Relaxed structures from a DFT study of P substituting for Ru at the coincidence interface of RuAl(110) with Ti(0001)

They can include metastable forms and reference structures, such as a clean host or a free molecule. Learned potentials proposed many of the starting structures, and made any amorphous part.

A periodic cell (Al60PRu59Ti72), relaxed in r2SCAN with the first 38 atoms held:
192
Lattice="8.9482 4.2182 0 -2.9827 12.6547 0 -0.1492 -0.9537 22.2344" pbc="T T T"
Ti 2.856 1.254 19.24
Ti 2.778 13.701 19.25
Ti -0.05 1.439 19.283
Ti -1.22 3.969 19.327
Ti 4.975 8.47 19.323
Ti 6.72 10.925 19.283
Ti 3.974 11.203 19.319
Ti 5.659 13.474 19.33
Ti 6.041 5.853 19.366
Ti 3.259 6.085 19.406
Ti 0.498 6.358 19.377
Ti 2.273 8.807 19.404
Ti -0.477 9.043 19.405
Ti 7.348 3.346 19.546
Ti 4.458 3.516 19.536
Ti 1.592 3.727 19.467
Ti 1.17 11.446 19.471
Ti -1.696 11.624 19.53
Ru 5.856 7.551 21.419
Ru 5.816 11.782 21.43
Ru -0.094 3.385 21.458
Ru 2.894 3.369 21.535
Ru -0.136 7.584 21.454
Ru 2.866 7.565 21.456
Ru -0.166 11.747 21.544
Ru 2.815 11.728 21.479
Ru -0.139 -0.886 21.566
Ru 5.859 3.344 21.566
Al 1.38 1.241 21.705
Al 4.337 1.221 21.696
Al -1.605 5.46 21.748
Al 4.301 13.88 21.736
Al 4.407 5.44 21.793
Al 7.379 5.45 21.752
Al 1.424 5.458 21.792
Al -1.681 9.682 21.786
Al 1.304 9.677 21.804
Al 4.324 9.673 21.759
Ru 0.029 2.188 1.526
Ru 2.997 2.179 1.506
Al 1.515 4.291 1.518
Al 4.502 4.285 1.54
Al 7.471 4.286 1.55
Ru 0.021 6.394 1.538
Al -1.493 8.5 1.495
Al 1.507 8.505 1.503
Al 4.501 8.508 1.498
Al 7.484 8.512 1.496
Ru 2.994 10.609 1.548
Ru 5.982 10.61 1.53
Al -1.49 12.725 1.54
Al 1.494 12.72 1.513
Al 4.476 12.717 1.493
Ru 2.984 14.823 1.514
Ru 5.955 14.823 1.54
Ru 3.02 6.396 1.562
Ru 6.007 6.403 1.551
Ru -0.01 10.608 1.558
Ru 0.005 0.057 3.641
Al 4.479 2.17 3.644
Ru 0.011 4.28 3.626
Ru 2.999 4.278 3.629
Ru 5.977 4.283 3.643
Ru 0.006 8.49 3.609
Ru 2.997 8.495 3.62
Ru 5.982 8.502 3.624
Ru -0.002 12.712 3.625
Ru 2.982 12.709 3.609
Ru 5.968 12.711 3.612
Al 1.504 2.17 3.653
Al -1.482 6.387 3.66
Al 1.511 6.386 3.664
Al 4.502 6.391 3.681
Al 7.475 6.39 3.676
Al -1.499 10.6 3.674
Al 1.481 10.6 3.652
Al 4.486 10.603 3.662
Al 4.471 14.823 3.659
Al 1.514 4.274 5.729
Al 4.49 4.284 5.744
Al -1.47 8.484 5.715
Al 1.477 8.481 5.729
Al 4.492 8.505 5.741
Al 7.454 8.501 5.749
Ru 2.949 10.587 5.73
Al -1.501 12.702 5.739
Al 1.48 12.709 5.71
Al 4.452 12.7 5.695
Ru 0.009 2.169 5.77
Ru 2.989 2.163 5.755
Al 7.461 4.279 5.75
Ru 0.02 6.375 5.753
Ru 2.998 6.393 5.774
Ru 5.975 6.416 5.797
Ru -0.002 10.592 5.772
Ru 5.975 10.611 5.778
Ru 2.979 14.822 5.754
Ru 5.961 14.8 5.773
Al 1.502 2.144 7.845
Al 4.47 2.159 7.846
Ru 0.014 4.271 7.848
Al -1.433 6.375 7.847
Al 4.394 10.606 7.761
Ru 2.959 12.691 7.823
Ru 5.946 12.698 7.812
Ru -0.006 0.032 7.885
Ru 3 4.266 7.867
Ru 5.977 4.274 7.888
Al 1.51 6.366 7.873
Al 4.489 6.37 7.887
Al 7.458 6.386 7.872
Ru -0.015 8.466 7.893
Ru 2.971 8.486 7.856
Al -1.495 10.581 7.891
Al 1.469 10.575 7.889
Ru -0.01 12.682 7.853
Al 4.456 14.818 7.862
Ru 5.949 8.563 7.962
Al 4.367 12.758 9.796
Al 1.53 4.184 9.865
Al 7.46 4.229 9.936
Al 4.511 4.253 9.911
Al 4.361 8.268 9.88
Al -1.542 8.419 9.857
Al 7.6 8.43 9.867
Al 1.516 8.473 9.912
Al -1.512 12.652 9.897
Al 1.439 12.687 9.854
Ru 0.037 2.112 10.061
Ru 2.983 2.126 10.06
Ru 6.016 6.406 10.118
Ru 3.033 10.588 10.139
Ru 5.936 14.71 10.114
Ru 2.937 14.803 10.071
Ru 0.095 6.348 10.194
Ru 2.964 6.281 10.191
P 5.456 10.39 10.151
Ru -0.012 10.548 10.203
Ti 4.41 2.05 12.095
Ti 1.529 2.199 12.093
Ti 7.605 6.585 12.11
Ti 4.317 14.506 12.118
Ti 0.242 4.766 12.25
Ti 6.44 9.161 12.207
Ti -1.77 10.015 12.215
Ti 5.486 11.925 12.152
Ti 2.693 12.193 12.246
Ti 3.094 4.55 12.318
Ti 4.79 6.797 12.273
Ti -0.633 7.447 12.284
Ti 3.748 9.486 12.272
Ti 1.032 9.849 12.34
Ti -0.123 12.375 12.308
Ti -0.028 -0.116 12.371
Ti 6.02 4.32 12.393
Ti 2.037 7.071 12.379
Ti 2.92 1.328 14.523
Ti 0.094 1.54 14.539
Ti 6.731 10.872 14.468
Ti 3.959 11.148 14.524
Ti 5.598 13.487 14.491
Ti 2.778 13.769 14.503
Ti 7.414 3.392 14.65
Ti 4.543 3.632 14.634
Ti 1.718 3.851 14.61
Ti -1.097 4.054 14.575
Ti 6.243 5.971 14.588
Ti 3.425 6.163 14.649
Ti 5.055 8.502 14.601
Ti 2.263 8.754 14.641
Ti -0.521 9.024 14.591
Ti 1.161 11.399 14.627
Ti -1.661 11.6 14.625
Ti 0.591 6.393 14.651
Ti 4.352 1.971 16.977
Ti 1.486 2.196 16.989
Ti 7.604 6.629 17
Ti 4.82 6.876 17.039
Ti -0.775 7.396 17.001
Ti 6.501 9.277 17.002
Ti 3.692 9.524 17.007
Ti -1.906 9.965 17.029
Ti 5.361 11.855 16.953
Ti 2.54 12.068 17.013
Ti 4.226 14.398 16.999
Ti -0.118 -0.177 17.097
Ti 5.986 4.264 17.117
Ti 3.159 4.502 17.118
Ti 0.36 4.769 17.078
Ti 2.024 7.147 17.073
Ti 0.901 9.753 17.053
Ti -0.28 12.264 17.067

A periodic cell (Al60PRu59Ti72), relaxed in r2SCAN with the first 38 atoms held:
192
Lattice="8.9482 4.2182 0 -2.9827 12.6547 0 -0.1492 -0.9537 22.2344" pbc="T T T"
Ti 2.856 1.254 19.24
Ti 2.778 13.701 19.25
Ti -0.05 1.439 19.283
Ti -1.22 3.969 19.327
Ti 4.975 8.47 19.323
Ti 6.72 10.925 19.283
Ti 3.974 11.203 19.319
Ti 5.659 13.474 19.33
Ti 6.041 5.853 19.366
Ti 3.259 6.085 19.406
Ti 0.498 6.358 19.377
Ti 2.273 8.807 19.404
Ti -0.477 9.043 19.405
Ti 7.348 3.346 19.546
Ti 4.458 3.516 19.536
Ti 1.592 3.727 19.467
Ti 1.17 11.446 19.471
Ti -1.696 11.624 19.53
Ru 5.856 7.551 21.419
Ru 5.816 11.782 21.43
Ru -0.094 3.385 21.458
Ru 2.894 3.369 21.535
Ru -0.136 7.584 21.454
Ru 2.866 7.565 21.456
Ru -0.166 11.747 21.544
Ru 2.815 11.728 21.479
Ru -0.139 -0.886 21.566
Ru 5.859 3.344 21.566
Al 1.38 1.241 21.705
Al 4.337 1.221 21.696
Al -1.605 5.46 21.748
Al 4.301 13.88 21.736
Al 4.407 5.44 21.793
Al 7.379 5.45 21.752
Al 1.424 5.458 21.792
Al -1.681 9.682 21.786
Al 1.304 9.677 21.804
Al 4.324 9.673 21.759
Ru 0.038 2.179 1.522
Ru 3.002 2.179 1.508
Al 1.526 4.288 1.517
Al 4.503 4.278 1.543
Al 7.468 4.281 1.546
Ru 0.025 6.396 1.538
Ru 6.01 6.397 1.547
Al -1.514 8.503 1.467
Al 1.52 8.505 1.485
Al 4.489 8.506 1.475
Al 7.517 8.508 1.459
Ru 5.984 10.608 1.529
Al -1.474 12.724 1.541
Al 1.499 12.721 1.523
Al 4.473 12.717 1.5
Ru 2.987 14.816 1.517
Ru 5.956 14.826 1.54
Ru 3.021 6.387 1.56
Ru -0.004 10.61 1.562
Ru 2.997 10.617 1.55
Ru -0.026 8.492 3.543
Ru 6.03 8.497 3.533
Ru 0.014 0.056 3.626
Ru 0.032 4.281 3.617
Ru 5.978 4.274 3.641
Ru 3 8.494 3.603
Ru 0.017 12.708 3.639
Ru 2.991 12.687 3.643
Ru 5.964 12.705 3.614
Al 1.521 2.171 3.653
Al 4.485 2.165 3.652
Ru 3.005 4.298 3.651
Al -1.472 6.385 3.669
Al 1.514 6.389 3.679
Al 4.499 6.387 3.676
Al 7.492 6.378 3.662
Al -1.495 10.604 3.673
Al 1.504 10.597 3.679
Al 4.487 10.598 3.673
Al 4.471 14.813 3.661
Al 1.361 8.489 5.549
Al 4.644 8.491 5.525
Al 1.531 4.291 5.739
Al 7.481 4.266 5.734
Al -1.467 8.488 5.697
Al 7.462 8.49 5.693
Al -1.501 12.706 5.728
Al 1.515 12.686 5.74
Al 4.465 12.686 5.734
Ru 0.019 2.17 5.756
Ru 2.998 2.165 5.763
Al 4.474 4.286 5.754
Ru 0.021 6.381 5.79
Ru 5.983 6.374 5.773
Ru 0.009 10.594 5.786
Ru 5.98 10.601 5.783
Ru 2.988 14.809 5.766
Ru 5.968 14.805 5.763
Ru 3.005 6.535 5.887
Ru 2.996 10.442 5.885
P 3.034 8.49 7.431
Al 1.485 2.162 7.845
Ru -0.039 4.243 7.82
Ru 5.861 8.472 7.829
Ru -0.028 12.722 7.839
Ru 6.031 12.723 7.827
Ru -0.002 0.037 7.881
Al 4.479 2.151 7.854
Ru 6.001 4.228 7.866
Ru 2.994 4.286 7.904
Al 1.453 6.281 7.917
Al 4.548 6.264 7.916
Al -1.48 6.367 7.893
Al 7.45 6.354 7.866
Ru 0.112 8.482 7.863
Al -1.474 10.602 7.887
Al 1.438 10.676 7.921
Al 4.551 10.687 7.91
Ru 2.985 12.67 7.878
Al 4.492 14.789 7.863
Al 1.459 4.196 9.839
Al 7.492 8.459 9.82
Al 1.384 12.736 9.848
Al 4.506 12.725 9.821
Al 4.569 4.201 9.898
Al 7.446 4.246 9.933
Al 4.475 8.444 9.89
Al -1.503 8.454 9.854
Al 1.561 8.455 9.926
Al -1.508 12.688 9.897
Ru 0 2.144 10.068
Ru 2.967 2.16 10.062
Ru 5.964 6.404 10.108
Ru 5.93 10.539 10.15
Ru 2.974 14.753 10.074
Ru 5.965 14.779 10.13
Ru 0.048 6.363 10.158
Ru 0.016 10.544 10.159
Ru 3.003 6.236 10.308
Ru 2.967 10.69 10.252
Ti 4.406 2.056 12.089
Ti 1.516 2.216 12.104
Ti 7.591 6.59 12.119
Ti 4.316 14.518 12.131
Ti 0.253 4.774 12.25
Ti 6.413 9.192 12.224
Ti -1.794 10.057 12.238
Ti 5.469 11.919 12.243
Ti 2.693 12.149 12.182
Ti 3.077 4.586 12.252
Ti 4.773 6.817 12.302
Ti -0.763 7.359 12.299
Ti 3.7 9.469 12.299
Ti 0.978 9.827 12.324
Ti -0.133 12.38 12.303
Ti -0.039 -0.091 12.367
Ti 6.008 4.332 12.385
Ti 1.965 7.091 12.419
Ti 2.905 1.322 14.526
Ti 0.083 1.547 14.541
Ti 5.587 13.508 14.53
Ti 2.768 13.748 14.506
Ti 7.397 3.391 14.644
Ti 4.524 3.631 14.615
Ti 1.715 3.856 14.601
Ti -1.112 4.045 14.573
Ti 6.228 5.964 14.597
Ti 5.035 8.498 14.62
Ti -0.564 8.989 14.58
Ti 6.706 10.854 14.574
Ti 3.905 11.135 14.57
Ti 1.138 11.4 14.611
Ti -1.667 11.601 14.629
Ti 3.4 6.156 14.656
Ti 0.549 6.383 14.657
Ti 2.241 8.749 14.653
Ti 4.347 1.976 16.971
Ti 1.478 2.201 16.989
Ti 7.595 6.627 17.004
Ti 4.807 6.877 17.045
Ti -0.778 7.407 17.021
Ti 6.492 9.267 17.016
Ti 3.691 9.528 17.013
Ti 0.89 9.759 17.042
Ti -1.909 9.964 17.036
Ti 5.343 11.863 16.977
Ti 2.524 12.073 17.01
Ti 4.214 14.402 17
Ti -0.124 -0.175 17.088
Ti 5.977 4.264 17.114
Ti 3.153 4.504 17.108
Ti 0.35 4.771 17.073
Ti 2.017 7.144 17.08
Ti -0.287 12.271 17.068

A periodic cell (Al60PRu59Ti72), relaxed in r2SCAN with the first 38 atoms held:
192
Lattice="8.9482 4.2182 0 -2.9827 12.6547 0 -0.1492 -0.9537 22.2344" pbc="T T T"
Ti 2.856 1.254 19.24
Ti 2.778 13.701 19.25
Ti -0.05 1.439 19.283
Ti -1.22 3.969 19.327
Ti 4.975 8.47 19.323
Ti 6.72 10.925 19.283
Ti 3.974 11.203 19.319
Ti 5.659 13.474 19.33
Ti 6.041 5.853 19.366
Ti 3.259 6.085 19.406
Ti 0.498 6.358 19.377
Ti 2.273 8.807 19.404
Ti -0.477 9.043 19.405
Ti 7.348 3.346 19.546
Ti 4.458 3.516 19.536
Ti 1.592 3.727 19.467
Ti 1.17 11.446 19.471
Ti -1.696 11.624 19.53
Ru 5.856 7.551 21.419
Ru 5.816 11.782 21.43
Ru -0.094 3.385 21.458
Ru 2.894 3.369 21.535
Ru -0.136 7.584 21.454
Ru 2.866 7.565 21.456
Ru -0.166 11.747 21.544
Ru 2.815 11.728 21.479
Ru -0.139 -0.886 21.566
Ru 5.859 3.344 21.566
Al 1.38 1.241 21.705
Al 4.337 1.221 21.696
Al -1.605 5.46 21.748
Al 4.301 13.88 21.736
Al 4.407 5.44 21.793
Al 7.379 5.45 21.752
Al 1.424 5.458 21.792
Al -1.681 9.682 21.786
Al 1.304 9.677 21.804
Al 4.324 9.673 21.759
Ru 0.035 2.193 1.516
Ru 3.004 2.183 1.498
Al 1.526 4.297 1.515
Al 4.501 4.289 1.538
Al 7.477 4.29 1.545
Ru 0.025 6.401 1.541
Ru 6.006 6.409 1.544
Al -1.48 8.505 1.5
Al 1.51 8.51 1.51
Al 4.5 8.514 1.498
Al 7.491 8.516 1.493
Ru 5.987 10.617 1.534
Al -1.479 12.728 1.539
Al 1.5 12.723 1.516
Al 4.481 12.721 1.494
Ru 2.989 14.827 1.509
Ru 5.965 14.825 1.536
Ru 3.022 6.404 1.56
Ru 0 10.612 1.562
Ru 2.999 10.616 1.553
Ru 0.018 0.068 3.631
Al 1.522 2.18 3.627
Al 4.486 2.175 3.626
Ru 0.028 4.293 3.617
Ru 3.008 4.291 3.635
Ru 5.983 4.286 3.634
Al 7.473 6.401 3.637
Ru 0.017 8.505 3.625
Ru 3.003 8.503 3.624
Ru 5.989 8.514 3.612
Ru 0.014 12.717 3.629
Ru 2.998 12.716 3.617
Ru 5.983 12.715 3.614
Al 4.498 14.828 3.634
Al -1.464 6.397 3.669
Al 1.516 6.399 3.678
Al 4.501 6.4 3.675
Al -1.482 10.61 3.675
Al 1.504 10.61 3.681
Al 4.491 10.611 3.671
Ru -0.005 2.182 5.701
Ru 3.001 2.18 5.737
Al 1.526 4.289 5.738
Al 7.471 4.288 5.747
Al -1.472 8.511 5.731
Al 1.511 8.507 5.735
Al 4.496 8.502 5.725
Al 7.487 8.516 5.715
Al -1.487 12.723 5.742
Al 1.495 12.722 5.723
Al 4.493 12.716 5.715
Ru 3.027 14.832 5.7
Al 4.503 4.287 5.758
Ru 0.028 6.401 5.785
Ru 3.008 6.376 5.794
Ru 5.988 6.398 5.764
Ru 0.012 10.632 5.795
Ru 2.998 10.611 5.782
Ru 5.988 10.616 5.771
Ru 5.98 14.834 5.767
Al 1.422 2.175 7.701
Al 4.575 2.175 7.701
Al 7.495 6.399 7.831
Ru 6.014 8.505 7.832
Ru 2.969 12.717 7.831
Ru 5.966 12.724 7.846
Al 4.474 14.824 7.845
Ru 0.001 0.063 7.896
Ru 0.054 4.294 7.854
Ru 5.994 4.282 7.911
Al -1.467 6.405 7.889
Al 1.542 6.392 7.9
Al 4.499 6.385 7.88
Ru 0.015 8.509 7.87
Ru 3.008 8.503 7.857
Al -1.483 10.617 7.892
Al 1.485 10.614 7.898
Al 4.497 10.605 7.885
Ru -0.017 12.803 7.921
Ru 3.028 4.19 7.966
P 2.985 2.185 9.771
Al 4.563 8.496 9.829
Al 7.569 8.521 9.84
Al 4.398 12.689 9.828
Al 1.519 4.38 9.912
Al -1.514 8.5 9.864
Al 1.528 8.501 9.872
Al -1.582 12.62 9.93
Al 1.483 12.653 9.853
Ru 0.127 2.2 10.028
Al 7.468 4.271 9.97
Al 4.587 4.394 9.973
Ru 2.872 14.791 10.037
Ru 6.082 6.468 10.077
Ru 5.889 14.739 10.124
Ru 0.027 6.435 10.179
Ru 3.062 6.428 10.184
Ru -0.021 10.63 10.23
Ru 2.996 10.577 10.171
Ru 5.988 10.59 10.17
Ti 4.332 2.075 12.014
Ti 1.588 2.214 12.006
Ti 7.616 6.556 12.053
Ti 4.259 14.523 12.079
Ti 4.746 6.792 12.184
Ti 6.395 9.167 12.216
Ti 3.652 9.444 12.242
Ti 5.391 11.888 12.228
Ti 2.604 12.171 12.233
Ti 0.264 4.707 12.294
Ti 1.932 7.046 12.336
Ti -0.816 7.302 12.318
Ti 0.948 9.748 12.331
Ti -1.857 10.034 12.276
Ti -0.17 12.289 12.342
Ti -0.008 -0.086 12.375
Ti 5.979 4.286 12.394
Ti 3.115 4.586 12.417
Ti 2.904 1.307 14.488
Ti 0.096 1.547 14.512
Ti 5.537 13.475 14.52
Ti 2.724 13.752 14.476
Ti 7.402 3.396 14.644
Ti 1.695 3.812 14.622
Ti -1.141 4.043 14.578
Ti 6.197 5.952 14.551
Ti 3.386 6.175 14.646
Ti 0.559 6.356 14.634
Ti 5.018 8.484 14.6
Ti 2.212 8.713 14.647
Ti -0.589 8.969 14.584
Ti 6.672 10.837 14.583
Ti 3.882 11.109 14.556
Ti 1.106 11.336 14.643
Ti 4.535 3.598 14.66
Ti -1.707 11.581 14.673
Ti 4.333 1.957 16.964
Ti 1.481 2.179 16.976
Ti 7.595 6.615 16.981
Ti 4.812 6.871 17.023
Ti -0.78 7.388 17.017
Ti 6.481 9.258 17.02
Ti 3.682 9.514 16.999
Ti -1.918 9.949 17.039
Ti 5.338 11.854 16.976
Ti 2.525 12.062 17.014
Ti 4.206 14.4 16.987
Ti -0.134 -0.182 17.101
Ti 5.976 4.258 17.116
Ti 3.151 4.499 17.132
Ti 0.344 4.757 17.078
Ti 2.013 7.131 17.072
Ti 0.882 9.743 17.052
Ti -0.289 12.263 17.075

A periodic cell (Al60PRu59Ti72), relaxed in r2SCAN with the first 38 atoms held:
192
Lattice="8.9482 4.2182 0 -2.9827 12.6547 0 -0.1492 -0.9537 22.2344" pbc="T T T"
Ti 2.856 1.254 19.24
Ti 2.778 13.701 19.25
Ti -0.05 1.439 19.283
Ti -1.22 3.969 19.327
Ti 4.975 8.47 19.323
Ti 6.72 10.925 19.283
Ti 3.974 11.203 19.319
Ti 5.659 13.474 19.33
Ti 6.041 5.853 19.366
Ti 3.259 6.085 19.406
Ti 0.498 6.358 19.377
Ti 2.273 8.807 19.404
Ti -0.477 9.043 19.405
Ti 7.348 3.346 19.546
Ti 4.458 3.516 19.536
Ti 1.592 3.727 19.467
Ti 1.17 11.446 19.471
Ti -1.696 11.624 19.53
Ru 5.856 7.551 21.419
Ru 5.816 11.782 21.43
Ru -0.094 3.385 21.458
Ru 2.894 3.369 21.535
Ru -0.136 7.584 21.454
Ru 2.866 7.565 21.456
Ru -0.166 11.747 21.544
Ru 2.815 11.728 21.479
Ru -0.139 -0.886 21.566
Ru 5.859 3.344 21.566
Al 1.38 1.241 21.705
Al 4.337 1.221 21.696
Al -1.605 5.46 21.748
Al 4.301 13.88 21.736
Al 4.407 5.44 21.793
Al 7.379 5.45 21.752
Al 1.424 5.458 21.792
Al -1.681 9.682 21.786
Al 1.304 9.677 21.804
Al 4.324 9.673 21.759
Ru 0.039 2.197 1.524
Ru 3.006 2.198 1.505
Al 1.519 4.302 1.513
Al 4.517 4.301 1.538
Ru 0.029 6.409 1.538
Ru 6.014 6.422 1.55
Al -1.494 8.515 1.477
Al 1.545 8.518 1.469
Al 4.514 8.52 1.501
Al 7.496 8.521 1.498
Ru 5.991 10.62 1.531
Al -1.482 12.74 1.542
Al 1.482 12.736 1.488
Al 4.497 12.733 1.474
Ru 2.992 14.839 1.514
Ru 5.963 14.847 1.541
Al 7.48 4.304 1.552
Ru 3.029 6.407 1.56
Ru 0 10.624 1.562
Ru 3.006 10.628 1.55
Ru 0.067 8.519 3.535
Ru 2.972 12.739 3.549
Ru 0.028 4.309 3.625
Ru 3.014 4.305 3.62
Ru 5.997 4.302 3.644
Ru 3.022 8.527 3.616
Ru 6.003 8.55 3.634
Ru 0.013 12.738 3.624
Ru 5.985 12.738 3.602
Ru 0.022 0.064 3.657
Al 1.518 2.193 3.652
Al 4.494 2.2 3.65
Al -1.463 6.418 3.669
Al 1.529 6.407 3.669
Al 4.521 6.423 3.673
Al 7.495 6.416 3.665
Al -1.482 10.627 3.679
Al 1.515 10.633 3.679
Al 4.505 10.634 3.678
Al 4.49 14.847 3.666
Al -1.312 8.528 5.526
Al 4.364 12.746 5.55
Al 1.545 4.313 5.721
Al 4.495 4.316 5.733
Al 1.501 8.533 5.7
Al 7.478 8.549 5.735
Al 4.527 8.553 5.73
Al -1.486 12.73 5.743
Al 1.527 12.749 5.69
Ru 0.031 2.202 5.764
Ru 3.011 2.199 5.753
Al 7.501 4.296 5.755
Ru 0.036 6.419 5.779
Ru 3.021 6.435 5.765
Ru 6.002 6.43 5.769
Ru 0.021 10.64 5.785
Ru 3.013 10.64 5.792
Ru 3.014 14.859 5.777
Ru 6.003 10.791 5.884
Ru 5.994 14.702 5.885
P 6.058 12.747 7.435
Al 1.544 2.197 7.842
Ru 0.074 4.29 7.837
Ru 2.952 8.509 7.822
Ru 0.081 12.774 7.823
Ru 3.089 12.758 7.832
Ru 0.031 0.075 7.902
Al 4.52 2.233 7.864
Ru 3.027 4.33 7.878
Ru 5.977 4.35 7.864
Al -1.392 6.32 7.917
Al 1.51 6.418 7.889
Al 4.498 6.442 7.871
Al 7.494 6.429 7.854
Ru -0.114 8.532 7.857
Ru 6.001 8.559 7.874
Al 1.507 10.633 7.896
Al 4.442 10.554 7.912
Al -1.408 10.747 7.924
Al 4.45 14.954 7.914
Al 1.523 8.538 9.847
Al 4.477 8.497 9.815
Al 7.607 8.489 9.844
Al -1.415 12.819 9.84
Al 1.491 12.767 9.834
Al 1.553 4.325 9.894
Al 4.532 4.336 9.93
Al 7.407 4.381 9.891
Al -1.532 8.542 9.938
Al 4.487 12.762 9.88
Ru 0.058 2.207 10.058
Ru 3.023 2.228 10.064
Ru 3.022 6.454 10.14
Ru 6.016 6.488 10.085
Ru 3.029 10.655 10.145
Ru 3.026 14.834 10.102
Ru 0.02 6.454 10.153
Ru 6.013 10.523 10.235
Ru -0.014 10.639 10.171
Ru 5.979 15.001 10.335
Ti 4.393 2.003 12.102
Ti 1.505 2.179 12.089
Ti 7.563 6.554 12.099
Ti -0.037 -0.179 12.235
Ti 4.686 6.735 12.168
Ti 6.3 9.131 12.168
Ti 3.559 9.38 12.231
Ti 2.589 12.09 12.232
Ti -0.195 12.312 12.249
Ti 0.206 4.702 12.309
Ti 1.884 6.982 12.291
Ti -0.867 7.219 12.341
Ti 0.859 9.689 12.288
Ti 5.37 11.84 12.283
Ti 4.239 14.406 12.265
Ti 6.014 4.262 12.381
Ti 3.093 4.481 12.372
Ti -1.862 9.938 12.39
Ti 2.878 1.27 14.51
Ti 0.03 1.475 14.52
Ti 2.695 13.675 14.53
Ti 7.403 3.363 14.639
Ti 4.529 3.56 14.632
Ti 1.659 3.773 14.615
Ti -1.17 4.01 14.575
Ti 6.146 5.924 14.57
Ti 3.345 6.128 14.613
Ti 0.545 6.326 14.648
Ti 4.978 8.444 14.582
Ti 2.187 8.674 14.623
Ti -0.589 8.91 14.628
Ti 6.653 10.778 14.598
Ti 3.853 11.059 14.566
Ti 1.057 11.298 14.593
Ti 5.533 13.405 14.589
Ti -1.735 11.584 14.652
Ti 4.322 1.959 16.989
Ti 1.458 2.165 16.985
Ti 7.581 6.601 16.984
Ti 4.787 6.854 17.02
Ti -0.799 7.373 17.026
Ti 6.464 9.234 17.014
Ti 3.672 9.495 17.003
Ti 0.883 9.731 17.046
Ti 5.325 11.833 16.987
Ti 2.509 12.045 17.013
Ti 4.201 14.393 17.018
Ti -0.138 -0.191 17.091
Ti 5.969 4.246 17.115
Ti 3.14 4.487 17.113
Ti 0.329 4.745 17.081
Ti 1.999 7.12 17.065
Ti -1.916 9.947 17.052
Ti -0.292 12.251 17.061
